At the B2GP-PLYP-D3(BJ)//ωB97X-D3(BJ) level, dissociative ionization of gas-phase InF(OH) by electron impact to give In(OH)⁺ + F + 2e⁻ (remark: not checked against measurements) shows a thermochemical threshold energy at 0 K of 11.90 eV.
At the ωB97M-V//ωB97X-D3(BJ) level, the gas-phase dissociative ionization e⁻ + GeMeBr2 → GeBr2⁺ + CH3 + 2 e⁻ (remark: not checked against measurements) shows a thermochemical threshold energy at 0 K of 10.92 eV.
At the r2SCAN-D4//ωB97X-D3(BJ) level, the gas-phase EI fragmentation pathway Lu(OH)₂ + e⁻ → [Lu(OH)]⁺ + OH + 2e⁻ (remark: not checked against measurements) shows a thermochemical threshold energy at 0 K of 11.19 eV.
According to ωB97M-V//ωB97X-D3(BJ), the gas-phase dissociative electron attachment e⁻ + Zr(NHMe)(OMe)3 → Zr(NHMe)(OMe)2 + OCH3⁻ (remark: not checked against measurements) has a thermochemical threshold energy at 0 K of 3.35 eV.
According to PBE0-D3(BJ)//ωB97X-D3(BJ), the dissociative attachment process e + CHF₂I → I⁻ + CHF₂ in the gas phase (remark: not checked against measurements) has a thermochemical threshold energy at 0 K of -0.77 eV.
At the ωB97M-V//ωB97X-D3(BJ) level, the gas-phase ion-pair formation e⁻ + GeHMe2Cl → GeHMeCl⁺ + CH3⁻ + e⁻ (remark: not checked against measurements) shows a thermochemical threshold energy at 0 K of 10.72 eV.
According to r2SCAN-D4//ωB97X-D3(BJ), the gas-phase dissociative ionization e⁻ + HfCl2(NEt2) → HfCl2⁺ + NEt2 + 2 e⁻ (remark: not checked against measurements) has a thermochemical threshold energy at 0 K of 11.47 eV.
At the ωB97M-V//ωB97X-D3(BJ) level, the gas-phase dissociative ionization e⁻ + HfHCl → HfH + Cl⁺ + 2 e⁻ (remark: not checked against measurements; spin-contaminated) shows a thermochemical threshold energy at 0 K of 18.18 eV.
According to CCSD(T)//ωB97X-D3(BJ), the F-loss channel forming CF₃CCF₂⁻ in DEA to gaseous C₃F₆ (parent molecule: hexafluoropropene) (remark: not checked against measurements) has a thermochemical threshold energy at 0 K of 2.08 eV.
At the ωB97M-V//ωB97X-D3(BJ) level, the gas-phase dissociative electron attachment e⁻ + ZrCpH → ZrCp + H⁻ (remark: not checked against measurements; a ground state's spin is unsure) shows a thermochemical threshold energy at 0 K of 2.49 eV.
According to ωB97M-V//ωB97X-D3(BJ), the gas-phase dissociative ionization e⁻ + TaCl2(OEt) → TaCl(OEt) + Cl⁺ + 2 e⁻ (remark: not checked against measurements; spin-contaminated; a ground state's spin is unsure) has a thermochemical threshold energy at 0 K of 17.70 eV.
According to PBE0-D3(BJ)//ωB97X-D3(BJ), the H-loss channel forming InF⁻ in DEA to gaseous InHF (remark: not checked against measurements) has a thermochemical threshold energy at 0 K of 0.41 eV.
According to CCSD(T)//ωB97X-D3(BJ), the gas-phase dissociative electron attachment e⁻ + In(acac) → In⁻ + acac (acac: acetylacetonato) (remark: not checked against measurements; an atom's spin-orbit lowering may be too small) has a thermochemical threshold energy at 0 K of 3.58 eV.
According to B2GP-PLYP-D3(BJ)//ωB97X-D3(BJ), dissociative ionization of gas-phase IrH(PF₃)₂ by electron impact to give Ir(PF₃)₂⁺ + H + 2e⁻ (remark: not checked against measurements) has a thermochemical threshold energy at 0 K of 10.69 eV.
According to r2SCAN-D4//ωB97X-D3(BJ), the electron-induced dipolar dissociation of gaseous PbBr₃ into Br⁻ and PbBr₂⁺ (remark: not checked against measurements) has a thermochemical threshold energy at 0 K of 6.98 eV.
At the CCSD(T)//ωB97X-D3(BJ) level, the gas-phase dissociative electron attachment e⁻ + SnBr4 → SnBr3⁻ + Br (remark: not checked against measurements) shows a thermochemical threshold energy at 0 K of -1.10 eV.
At the B2GP-PLYP-D3(BJ)//ωB97X-D3(BJ) level, gas-phase OH⁺ formation via e⁻ + RhCl(OH) → RhCl + OH⁺ + 2e⁻ (remark: not checked against measurements) shows a thermochemical threshold energy at 0 K of 15.87 eV.
At the r2SCAN-D4//ωB97X-D3(BJ) level, dissociative ionization of gas-phase WHF by electron impact to give WF⁺ + H + 2e⁻ (remark: not checked against measurements) shows a thermochemical threshold energy at 0 K of 11.15 eV.
According to ωB97M-V//ωB97X-D3(BJ), the gas-phase ion-pair formation e⁻ + Ti(NMe2)(OH)3 → Ti(OH)3⁺ + NMe2⁻ + e⁻ (remark: not checked against measurements) has a thermochemical threshold energy at 0 K of 9.85 eV.
At the CCSD(T)//ωB97X-D3(BJ) level, the gas-phase ion-pair formation e⁻ + GaMe2(OSiH3) → GaMe2⁺ + SiH3O⁻ + e⁻ (remark: not checked against measurements) shows a thermochemical threshold energy at 0 K of 7.76 eV.
At the B2GP-PLYP-D3(BJ)//ωB97X-D3(BJ) level, the gas-phase dissociative ionization e⁻ + Si(NsBu2) → Si + NsBu2⁺ (rearranged) + 2 e⁻ (remark: not checked against measurements) shows a thermochemical threshold energy at 0 K of 8.30 eV.
According to r2SCAN-D4//ωB97X-D3(BJ), the gas-phase dissociative electron attachment e⁻ + HfCp2(OMe) → HfCp2⁻ + OCH3 (remark: not checked against measurements) has a thermochemical threshold energy at 0 K of 4.50 eV.
According to CCSD(T)//ωB97X-D3(BJ), the gas-phase dissociative electron attachment e⁻ + tBuF → tBu + F⁻ (parent molecule: tert-butyl fluoride) (remark: not checked against measurements) has a thermochemical threshold energy at 0 K of 1.63 eV.
According to CCSD(T)//ωB97X-D3(BJ), the gas-phase dissociative ionization e⁻ + SnHMe3 → SnMe3 + H⁺ + 2 e⁻ (remark: not checked against measurements) has a thermochemical threshold energy at 0 K of 16.87 eV.